(111) facet of CdF2, reaction Cd* + 2 F* + 2 SiI4(g) → Cd vacancy + CdI2(g) + 2 SiFI3(g) at a top Cd atom (originally bonded to 7 F), 1.50 nm² cell
functional: RPBE//r2SCAN+rVV10
remark: r2SCAN+rVV10 missed its lab check on which materials etch
overall reaction energy per atom removed: -0.87 eV

reaction Cu(P(CH3)3)(acac)* → Cu(acac)* + P(CH3)3* on Al-terminated θ-CuAl2(001) precovered with 2.7 CH3CH(CH2)CH3 per nm², 1.83 nm² cell, acac: acetylacetonate
functional: rev-vdW-DF2
remark: this method missed its lab check on clean surfaces' barriers; the saddle has no imaginary mode on a rigid slab; the surface itself rearranges; the search may have missed a lower arrangement of the layer; the clean surface's value is doubtful; further bonds break past the saddle
energy of the transition state less that on the clean surface, both relative to the gas: 0.32 eV

gaseous ReO3, name: rhenium trioxide
functional: binary-encounter-Bethe (BEB) theory on G0W0 levels//ωB97X-D3(BJ)
remark: not checked against measurements
electron-impact ionization rate coefficient (Maxwellian electrons, kT = 2 eV): 8.8e-17 m³/s
electron-impact ionization rate coefficient (Maxwellian electrons, kT = 3 eV): 9.9e-16 m³/s
electron-impact ionization rate coefficient (Maxwellian electrons, kT = 5 eV): 8.2e-15 m³/s
electron-impact ionization rate coefficient (Maxwellian electrons, kT = 10 eV): 5.1e-14 m³/s

ZrHfO4 [Pc], silver-for-hafnium substitution (AgHf), net spin 1 μB at charge -2 and 0 μB at charge -3
functional: DFT-HSE06
remark: the host also self-traps holes; such values missed their lab check
emission width at 0 K (hole capture at charge -3): 0.52 eV